DFT results

Q: What does SevenNet-l3i5 (machine-learned potential) give for Co5Ni3Cu2 in No. 38?
A: The ΔHf is 0.04 eV/atom.

Task: estimate the DFT-HSE06 result for CmS2 in No. 11 (+1.6% strain along the [001] axis, no transverse cell relaxation).
Answer: calculated electronic band gap 0.00 eV

Task: estimate the PBEsol+DMFT result for Nb3VSe8 in No. 187.
Answer: largest persistent d-electron local moment in the paramagnet 0.683 μ_B, maximum short-time (τ = 0) d-shell moment 1.908 μ_B and m*/m_band 1.351

Q: What does r²SCAN+D3(BJ) give for NbV2Ge in Ama2 (on the lattice of NbV2Si)?
A: The average DOS within approximately ±0.2 eV of the Fermi level is 1.121 states/eV per atom.

Task: estimate the TM result for PbVO3 in No. 11 (FM spin arrangement).
Answer: highest spin moment of any atom 0.978 μ_B

Task: estimate the DFT-PBEsol result for Gd2CN2O2 in No. 164 ((0001) in-plane biaxial strain of -0.8%).
Answer: atomic volume 14.1 A^3/atom

Q: What does GAM give for V2Cu3Ni3 in No. 47 (remark: doubtful: it includes the strain energy of another functional's geometry)?
A: The ΔHf is 0.14 eV/atom.

Task: estimate the DFT-HSE06 result for CsCdCoH6 in No. 149 (under an applied pressure of 12 GPa).
Answer: unit cell dimension a 4.516 Å, unit-cell edge length c 5.609 Å, ρ_calc 5.200 g/cm^3, ⟨dNN⟩ 1.665 Å, shortest H–neighbor distance in the first coordination shell 1.501 Å and longest H bond length in the first coordination shell 1.501 Å

Task: estimate the r²SCAN-L result for Ag2ZnSiTe4 in No. 121 (remark: doubtful: it includes the strain energy of another functional's geometry).
Answer: ΔHf -0.18 eV/atom

Q: What does DFT (LDA) give for In3Sn in No. 194 (remark: doubtful)?
A: The average DOS within approximately ±0.2 eV of the Fermi level is 0.480 states/eV per atom.

Task: estimate the WC result for Na2PtS2 in No. 71 (under uniaxial strain of +1.6% in the [010] direction) (remark: doubtful).
Answer: average electron effective mass 0.41 m_0

Task: estimate the PET-OMAD-S (machine-learned potential) result for V3SnC in No. 63.
Answer: atomic volume 13.3 A^3/atom

Task: estimate the DFT-HSE06 result for WZn6 in No. 225.
Answer: ΔHf 0.05 eV/atom

Q: What does optPBE-vdW give for ZnAlNSe in No. 160?
A: The bulk modulus K is 99 GPa.

Task: estimate the DFT (LDA) result for Ba2SrPbTe4 in No. 10.
Answer: ΔHf -1.51 eV/atom

Q: What does DFT (LDA) give for MgRuCo2C in No. 123?
A: The average DOS within approximately ±0.2 eV of the Fermi level is 1.004 states/eV per atom, the highest spin moment of any atom is 0.000 μ_B and the spin polarization around the Fermi energy is -16.65 %.

Q: What does DFT-r2SCAN give for Bi2AlS4I in No. 12 ((001) in-plane biaxial strain of +1%)?
A: The longest S bond length in the first coordination shell is 2.668 Å and the strain along the (001) plane normal is -0.812 %.

Q: What does SevenNet-0 (machine-learned potential) give for Y3Co7Pd2 in No. 166?
A: The atomic volume is 15.0 A^3/atom.

Task: estimate the DFT-HSE06 result for LuScCu2O2Se2 in No. 99 (under uniaxial strain of -4.5% in the [110] direction).
Answer: calculated electronic band gap 2.29 eV

Task: estimate the DFT-r2SCAN result for Cs2PdIClBr2 in Pm.
Answer: calculated electronic band gap 1.50 eV

Q: What does TASK give for LiNbO2 in P63/mmc (-3.6% uniaxial strain along [11-20])?
A: The calculated electronic band gap is 1.76 eV.

Q: What does PET-OMat-S (machine-learned potential) give for Pb2SnZn2Se5 in No. 107?
A: The atomic volume is 26.4 A^3/atom.

Q: What does DFT-r2SCAN give for CoSn4 in No. 125 ((001) in-plane biaxial strain of -0.5%)?
A: The strain energy is 0.676 meV/atom and the average in-plane normal stress (+ tensile, − compressive) is -0.964 GPa.

Task: estimate the OFR2 result for Sc2In2Se3Te3 in No. 6 (under an applied pressure of 4 GPa).
Answer: average DOS within approximately ±0.2 eV of the Fermi level 0.264 states/eV per atom